1. hydroxylated anatase TiO₂(001) at a terminal OH coverage of 4.7 nm⁻², surface O atom (bonded to Ti, and to Ti of the adsorbate; accepting an H bond from O; 0.1 Å above the adsorbate-free surface's top heavy atom) beside the adsorbed product of the step O-H* + Ti(NEtMe)4 → O-Ti(NEtMe)3* + HNEtMe, coverage 0.78 per nm²: r2SCAN on r2SCAN+rVV10 geometries (remark: the real surface's full reconstruction is left out; the product may have lower forms) O Bader charge (ground state) -1.17 e, final-state partial charge on O from Bader analysis, including the charge of the core hole -0.74 e
2. VSi₂ (P6₂22), interstitial O (Oᵢ) diffusion, at the highest saddle for diffusion in three dimensions, O next to 2 Si and 1 V: DFT (r2SCAN) QTAIM atomic charge q(O) -1.68 e, Bader atomic volume of oxygen 9.1 Å^3
3. (2×2) phase of fcc-site O on Ir(111) at 1/4 ML coverage, O atom (bonded to Mo, and to Ir of the surface) of intact adsorbed MoOCl4, coverage 0.98 per nm²: r2SCAN on r2SCAN+rVV10 geometries (remark: at best metastable, as a reacted form is lower) O Bader charge (ground state) -0.81 e, final-state partial charge on O from Bader analysis, including the charge of the core hole -0.61 e, gain in QTAIM electron population of the adsorbate due to the core hole (exaggerates the charge transfer) 0.86
4. clean NiSi(010) (Pnma setting, b the shortest axis), O atom (bonded to C and Ti, and to Si of the surface; one of 2 alike) of intact adsorbed Ti(OiPr)4, coverage 0.44 per nm²: r2SCAN on r2SCAN+rVV10 geometries (remark: the thin slab distorts; the surface is metastable, as it has a lower form; partly dissociated, with a bond stretched by over 18%) O Bader charge (ground state) -1.37 e, final-state partial charge on O from Bader analysis, including the charge of the core hole -0.84 e, gain in QTAIM electron population of the adsorbate due to the core hole (exaggerates the charge transfer) 0.47, range (max − min) of O 1s shifts over like atoms in the initial-state approximation 0.14 eV
5. monoclinic Ga₂O₃, complex formed by a Zn substitutional on Ga and an In substitutional on Ga, charge -1, on the Ga site with 6 O at 1.94 to 2.07 Å, atom: O with 2 Ga at 1.84 to 2.01 Å, 1 In at 2.12 Å and 1 Zn at 2.21 Å, 2.1 Å from the defect: DFT (r2SCAN) net Bader charge on O in the ground state -1.30 e, Bader charge difference Δq of O (defective minus pristine crystal) 0.01 e
6. HfSiO4 (I41/amd), Al on Si's site next to interstitial H, charge 0, atom: O with 1 H at 0.99 Å, 1 Al at 1.80 Å and 2 Hf at 2.20 to 2.40 Å, 1.0 Å from the defect: DFT (r2SCAN) net Bader charge on O in the ground state -1.43 e, Bader charge difference Δq of O (defective minus pristine crystal) 0.05 e
7. aminated monoclinic HfO₂(001) with 3.8 × 10¹⁴ cm⁻² bridging NH₂ and 3.8 × 10¹⁴ cm⁻² bridging OH, O atom (bonded to H and C, and to Hf of the surface; accepting an H bond from N, donating an H bond to O) of intact adsorbed EtOH, coverage 0.95 per nm²: r2SCAN on r2SCAN+rVV10 geometries (remark: the surface is metastable, as it has a lower form) O Bader charge (ground state) -1.26 e, final-state partial charge on O from Bader analysis, including the charge of the core hole -0.81 e, gain in QTAIM electron population of the adsorbate due to the core hole (exaggerates the charge transfer) 0.17
8. OH-terminated bixbyite Y₂O₃(111) with a bridging OH density of 3.1 nm⁻², O atom (in CHO2; bonded to C, and to Y of the surface) of reacted HCOOH (split into CHO2 (on Y) and H (on O)), coverage 0.52 per nm²: r2SCAN on r2SCAN+rVV10 geometries (remark: other products may be lower) O Bader charge (ground state) -1.27 e, final-state partial charge on O from Bader analysis, including the charge of the core hole -0.72 e, gain in QTAIM electron population of the adsorbate due to the core hole (exaggerates the charge transfer) 0.15